Computed values

Fe3PbGe2 (space group Cmmm, no. 65) was studied in r²SCAN with spin-orbit coupling, self-consistent, where its self-consistent anisotropy constant K in r2SCAN equals 6.37 MJ/m³ and its self-consistent anisotropy energy per magnetic atom in r2SCAN equals 1.296 meV.
Mo2FeB2 (space group P4/mbm, no. 127) was studied in r²SCAN with spin-orbit coupling, self-consistent, where its self-consistent anisotropy constant K in r2SCAN equals 0.50 MJ/m³ and its self-consistent anisotropy energy per magnetic atom in r2SCAN equals 0.1652 meV.
Within r²SCAN with spin-orbit coupling, self-consistent, MnNi6As (space group P4/mmm, no. 123) is found to have a self-consistent anisotropy constant K in r2SCAN of -0.18 MJ/m³ and a self-consistent anisotropy energy per magnetic atom in r2SCAN of -0.015 meV.
Fe3Co4 (space group I4/mmm, no. 139) was studied in r²SCAN with spin-orbit coupling, self-consistent, where its self-consistent anisotropy constant K in r2SCAN equals -0.18 MJ/m³ and its self-consistent anisotropy energy per magnetic atom in r2SCAN equals -0.013 meV.
Within the calculation of magnetocrystalline anisotropy (cubic symmetry alone, to second order), half-Heusler TiFeSb is found to have a self-consistent anisotropy constant K in r2SCAN of 0.00 MJ/m³, a self-consistent anisotropy energy per magnetic atom in r2SCAN of 0.000 meV, a self-consistent anisotropy field in r2SCAN of 0.0 T, a self-consistent bound on the energy product in r2SCAN of 0 kJ/m³ and a self-consistent magnetic hardness κ in r2SCAN of 0.00.